r²SCAN+rVV10//rev-vdW-DF2 gives the reaction Si2H6* → 2 SiH3* on Ni-terminated δ-Ni2Si(100) (axes b < a < c) precovered with 5.7 Cl per nm² (A = 1.05 nm²) (remark: the same calculation in rev-vdW-DF2 missed its lab check on clean surfaces' barriers; the layer rearranges into a higher form than its reference, and a lower one may exist; it may split as it lands; a lower path, on which other bonds change too, may exist) an activation barrier from the adsorbed reactant of 0.90 eV. RPBE//rev-vdW-DF2 predicts that the reaction SiF3I* → SiF2I* + F* on Co/Si-terminated CoSi2(110) (remark: the path may rise further; only an estimate, as no saddle converged; the reactant is unbound in this method, so this means little) has an activation barrier from the adsorbed reactant of 0.48 eV. RPBE//rev-vdW-DF2 gives the reaction MoCp(CO)2(NO)* → Mo(cyclo[CCHCHCHCH])(CO)2(NO)* + H* on Mo(110) precovered with 9.1 CO per nm² (A = 1.75 nm²) (remark: an adsorbed state may be short-lived; the barrier may be too high, as the path starts above the reactants' lowest state; the layer rearranges into a higher form than its reference, and a lower one may exist) an activation barrier from the adsorbed reactant of 3.37 eV. rev-vdW-DF2 gives CHCHCHCCHCH(a) → CHCHCCHCCH(a) + H(a) on the Rh(100) facet (remark: this method missed its lab check) an activation barrier from the adsorbed reactant of 0.58 eV. RPBE//rev-vdW-DF2 predicts that the reaction cyclo[CCCHCHCHCH]* → CCHCHCHCHC* on Si/Ti-terminated C54-TiSi2(131) (axes a < b < c) (remark: a much lower path may exist) has an activation barrier from the adsorbed reactant of 1.43 eV. optB88-vdW//rev-vdW-DF2 predicts that the reaction N2H4* → 2 NH2* on Ru(0001) precovered with 1.9 chd per nm² (1.59 nm² cell, chd: 1,3-cyclohexadiene) (remark: the same calculation in rev-vdW-DF2 missed its lab check on clean surfaces' barriers) has an activation barrier from the adsorbed reactant of 0.21 eV and a reverse activation barrier from the separately adsorbed products of 2.16 eV. rev-vdW-DF2 predicts that the reaction Mo(N(CH3)2)4* → Mo(CH3NCH2)(N(CH3)2)3* + H* on Si-terminated Mo5Si3(110) (remark: this method missed its lab check) has an activation barrier from the adsorbed reactant of 0.99 eV and an energy of the transition state relative to the gas-phase reactant of -1.49 eV. r²SCAN+rVV10//rev-vdW-DF2 predicts that ring cleavage of surface-bound cyclo[CCHCHCHCHCH] to give the open-chain species CHCHCHCHCHC* on Co(0001) (remark: the same calculation in rev-vdW-DF2 missed its lab check) has an activation barrier from the adsorbed reactant of 0.86 eV. rev-vdW-DF2 gives the reaction SiH4* → SiH3* + H* on Si-terminated IrSi(011) (axes b < a < c) precovered with 7.6 Si per nm² (1.57 nm² cell) (remark: this method missed its lab check on clean surfaces' barriers) an activation barrier from the adsorbed reactant of 0.23 eV, a reverse activation barrier from the separately adsorbed products of 1.11 eV and an energy of the transition state relative to the gas-phase reactant of -0.08 eV. optB88-vdW//rev-vdW-DF2 gives adsorbed Al(CH₃)₂Cl → adsorbed Al(CH₃)₂ + adsorbed Cl on Al/Ni-terminated NiAl(110) bearing 2.4 acac ligands per nm² (1.64 nm² cell, acac: acetylacetonate) (remark: the same calculation in rev-vdW-DF2 missed its lab check on clean surfaces' barriers; the saddle has no imaginary mode on a rigid slab) an activation barrier from the adsorbed reactant of 0.02 eV and an energy of the transition state relative to the gas-phase reactant of -1.23 eV. RPBE//rev-vdW-DF2 gives the reaction CO2* → CO* + O* on Ru/Si-terminated CsCl-type RuSi(110) precovered with 6.2 CO per nm² (A = 0.97 nm²) (remark: the reactant is unbound in this method, so this means little) an activation barrier from the adsorbed reactant of 0.97 eV. RPBE//rev-vdW-DF2 gives the reaction Hf(NH2)(Cp)* → Hf(Cp)* + NH2* on Hf/N-terminated HfN(100) an activation barrier from the adsorbed reactant of 1.44 eV. RPBE//rev-vdW-DF2 predicts that CH₃CH(CH₃)NCHCHNC(CH₂)CH₃* → CH₃CH(CH₃)NCH* + CH₃C(CH₂)NCH* on the Ni/Si-terminated NiSi(010) surface (b < a < c) (remark: the saddle has no imaginary mode on a rigid slab; may include a sideways shift of the top layer, which this method favours) has an activation barrier from the adsorbed reactant of 1.64 eV and an energy of the transition state relative to the gas-phase reactant of -0.45 eV. r²SCAN+rVV10//rev-vdW-DF2 gives the reaction Ru(Me-amd)2(CO)2* → Ru(Me-amd)2(CO)* + CO* on Al-terminated RuAl(100) precovered with 13.6 H per nm² (1.61 nm² cell, Me-amd: N,N'-dimethylacetamidinate) (remark: the same calculation in rev-vdW-DF2 missed its lab check on clean surfaces' barriers; the barrier may be far too high, as the path may not begin at the reactant's lowest pose; the saddle is mainly another motion than the bond's breaking) an activation barrier from the adsorbed reactant of 1.31 eV, an energy of the transition state relative to the gas-phase reactant of -2.43 eV and an energy of the transition state less that on the clean surface, both relative to the gas of -1.03 eV. rev-vdW-DF2 gives CH₃CH₂I* decomposition to CH₂CH₂I* + H* over Ir(111) in the presence of coadsorbed ethylcyclopentadienyl (EtCp) at 1.9 nm⁻² (A = 1.61 nm²) (remark: this method missed its lab check on clean surfaces' barriers; further bonds break past the saddle) an activation barrier from the adsorbed reactant of 0.30 eV and a reverse activation barrier from the separately adsorbed products of 0.26 eV. optB88-vdW//rev-vdW-DF2 gives Zr(CH₃CH(CH₂)CH₃)Br₃* -> ZrBr₃* + CH₃CH(CH₂)CH₃* on D023-ZrAl₃(110), Al terminated (remark: the same calculation in rev-vdW-DF2 missed its lab check) an activation barrier from the adsorbed reactant of 0.50 eV.